According to rVV10, Cu₃Al₂InSe₆ [C2, monoclinic] (remark: doubtful: the gap is so narrow that the bands may be inverted) has an electron effective mass of 0.11 m₀.

According to r²SCAN+rVV10, Mn₂HfWO₈ [Cmmm, orthorhombic] (remark: not the ground state; doubtful) has an electron effective mass of 1.58 m₀.

At the AM05 level, Cs2InBiI6 [R3] shows an electron effective mass of 0.12 m₀.

At the GGA-PBEsol level, YTaO₄ [I4₁md, tetragonal] shows an electron effective mass of 0.96 m₀.

According to MS0, Cs₂Ca₂H₂Cl₃F [Fmmm, orthorhombic] has an electron effective mass of 0.66 m₀.

According to r²SCAN+D3(BJ), Sr₂HgAsSb [Cmc2₁, orthorhombic] (remark: doubtful: the gap is so narrow that the bands may be inverted) has an electron effective mass of 0.07 m₀.

According to HISS+SOC, Ba4PBiO [I4mm] has an electron effective mass of 0.25 m₀.

According to HSE, SrCa5S6 [C2/m] (remark: doubtful) has an electron effective mass of 0.40 m₀.

According to r²SCAN, Cd₂MgHg₃Zn₂S₈ [C2, monoclinic] has an electron effective mass of 0.13 m₀.

According to r²SCAN+D3(BJ), a 2D slab of Sb₆SeTe₈ [C2/m, monoclinic] (1 layer) has an electron effective mass of 0.12 m₀.

At the GGA-PBEsol level, MoBiF₆ [R-3, rhombohedral] shows an electron effective mass of 0.80 m₀.

At the r²SCAN+rVV10 level, W₄Mo₄SeSTe₁₄ [P1, triclinic] shows an electron effective mass of 0.64 m₀.

At the rMS-RPBEl level, CsHg₂GaTe₄ [I222, orthorhombic] shows an electron effective mass of 0.27 m₀.

At the HSE level, Rb₅AgAs₂ [R-3m, rhombohedral] shows an electron effective mass of 0.19 m₀.

According to EV93, Rb2CdPb [Cmcm] has an electron effective mass of 0.22 m₀.

According to r²SCAN+D4, Mg₂Cd₃S₃Se₂ [R3m, rhombohedral] has an electron effective mass of 0.19 m₀.

According to PBEsol+D3(BJ), BaPbF₆ [R-3, rhombohedral] has an electron effective mass of 0.75 m₀.

At the r²SCAN-L level, Al₂MoO₆ [P4₂/mnm, tetragonal] shows an electron effective mass of 1.04 m₀.

According to HSE, HgMgZn₂Te₄ [Pm, monoclinic] has an electron effective mass of 0.11 m₀.

At the r²SCAN+D3(BJ) level, a 2D slab of SnTeS₄ [C2/m, monoclinic] (2 layers) (remark: doubtful) shows an electron effective mass of 0.43 m₀.

According to r²SCAN+D3(BJ), a 2D slab of ScSeCl [Pmmn, orthorhombic] (2 layers) has an electron effective mass of 3.42 m₀.

At the r²SCAN level, AgZnGaTe3 [P1] shows an electron effective mass of 0.08 m₀.

According to HSE, LaLuAl₂O₆ [P4/mmm, tetragonal] has an electron effective mass of 0.45 m₀.

According to r²SCAN, Pb₅SSe₂Te₂ [I4mm, tetragonal] has an electron effective mass of 0.50 m₀.

According to GGA-PBEsol, Cs₄Na₄Tl₄Bi₃Sb [R3m, rhombohedral] (remark: doubtful: the gap is so narrow that the bands may be inverted) has an electron effective mass of 0.28 m₀.

According to r²SCAN, SrAgO2 [C2/m] has an electron effective mass of 0.47 m₀.

At the HSE level, InAl₃SbAs₃ [P1, triclinic] shows an electron effective mass of 0.14 m₀.

According to AM05, NaLi₂Lu₃Rh₃Sb₃ [Imm2, orthorhombic] has an electron effective mass of 0.57 m₀.

According to DFT-LDA, HgZn₄Te₅ [Imm2, orthorhombic] has an electron effective mass of 0.05 m₀.

At the MS1 level, a 2D slab of NaCN₄H₃O [Pmma, orthorhombic] (1 layer) shows an electron effective mass of 1.13 m₀.

According to r²SCAN, Cd₄Zn₄Te₃S₅ [Cm, monoclinic] has an electron effective mass of 0.15 m₀.

According to r²SCAN-L, MgAl₂GeN₄ [I-42m, tetragonal] has an electron effective mass of 0.32 m₀.